Q: What does r2SCAN+U+rVV10 and HSE06 give for triclinic Cl3V (#2)?
A: The maximum polar-mode LO frequency ωLO is 403 1/cm.

Task: estimate the r2SCAN result for tetragonal AgF11Sb2 (#140) (remark: has imaginary modes).
Answer: maximum polar-mode LO frequency ωLO 709 1/cm

Task: estimate the r2SCAN and r2SCAN+rVV10 result for rhombohedral I3O9Tl (#148).
Answer: maximum polar-mode LO frequency ωLO 814 1/cm

Q: What does r2SCAN+U and HSE06 give for orthorhombic CrF6Na (#62)?
A: The maximum polar-mode LO frequency ωLO is 798 1/cm.

Task: estimate the r2SCAN and r2SCAN+rVV10 result for rhombohedral SbI3 (R-3).
Answer: maximum polar-mode LO frequency ωLO 180 1/cm

When CdSe (P63mc) is measured, the zone-centre LO phonon is 210 cm⁻¹ (hexagonal, 298 K).
Q: What does r2SCAN and r2SCAN+rVV10 give for wurtzite CdSe (P63mc)?
A: The maximum polar-mode LO frequency ωLO is 207 1/cm.

Task: estimate the r2SCAN and r2SCAN+rVV10 result for Ba3Sn2O7 (Cmmm).
Answer: maximum polar-mode LO frequency ωLO 768 1/cm

Q: What does r2SCAN+U and HSE06 give for monoclinic CoNiO7P2 (#5)?
A: The maximum polar-mode LO frequency ωLO is 1240 1/cm.

Q: What does r2SCAN give for triclinic HNaO8P2Zn2 (#2)?
A: The maximum polar-mode LO frequency ωLO is 3192 1/cm.

Q: What does r2SCAN give for trigonal KLiO4S (#159)?
A: The maximum polar-mode LO frequency ωLO is 1202 1/cm.

Task: estimate the r2SCAN result for orthorhombic Ba2O4Si (#62) (remark: has imaginary modes).
Answer: maximum polar-mode LO frequency ωLO 957 1/cm

Q: What does r2SCAN and r2SCAN+rVV10 give for Ba2Bi2O2Te3 (C2/m)?
A: The maximum polar-mode LO frequency ωLO is 532 1/cm.

Task: estimate the r2SCAN result for orthorhombic AlBiO3 (#26).
Answer: maximum polar-mode LO frequency ωLO 790 1/cm

Q: What does r2SCAN+U and HSE06 give for rhombohedral B2CoO6Si (#148)?
A: The maximum polar-mode LO frequency ωLO is 1446 1/cm.

Task: estimate the r2SCAN result for monoclinic Bi2GeO5 (#15).
Answer: maximum polar-mode LO frequency ωLO 804 1/cm

Q: What does r2SCAN and r2SCAN+rVV10 give for trigonal BiCaMg2P (#156)?
A: The maximum polar-mode LO frequency ωLO is 333 1/cm.

Task: estimate the r2SCAN result for monoclinic Ag2F8Mg3 (#12).
Answer: maximum polar-mode LO frequency ωLO 575 1/cm

Q: What does r2SCAN and r2SCAN+rVV10 give for hexagonal BaOTeZn (#186)?
A: The maximum polar-mode LO frequency ωLO is 578 1/cm.

Q: What does r2SCAN give for monoclinic NbNdO4 (#15)?
A: The maximum polar-mode LO frequency ωLO is 837 1/cm.

Task: estimate the r2SCAN result for monoclinic As2Zn (#14).
Answer: maximum polar-mode LO frequency ωLO 271 1/cm

Task: estimate the r2SCAN and r2SCAN+rVV10 result for tetragonal N2Sr6Te3 (#139).
Answer: maximum polar-mode LO frequency ωLO 473 1/cm

Q: What does r2SCAN and r2SCAN+rVV10 give for tetragonal ClLaTe (#129)?
A: The maximum polar-mode LO frequency ωLO is 247 1/cm.

Q: What does r2SCAN give for pyrochlore O7Pr2Zr2?
A: The maximum polar-mode LO frequency ωLO is 662 1/cm.

Task: estimate the r2SCAN+U and HSE06 result for tetragonal CrLuO4 (#98).
Answer: maximum polar-mode LO frequency ωLO 948 1/cm